Compound & Space group & System & Functional & DOS near E_F (about ±0.2 eV) [states/eV per atom] \\
\hline
NiCuZnAl (110) surface & P4mm & film thickness 4.1 Å & HISS & 0.436 \\
HfNb2Si2 & - & slab model of the (100) surface, around 10 Å in thickness, indices relative to the ordered structure's axes, outermost Nb exchanged for Zr & mBEEF & 0.644 \\
Cr2MoVN4 (11-20) surface & P-6m2 & film thickness 5.5 Å & hybrid DFT (HSE06) & 0.332 \\
PdAuSb2 & - & (10-10) film, about 15 Å thick, with Bi for the outermost Sb & optB86b-vdW & 0.459 \\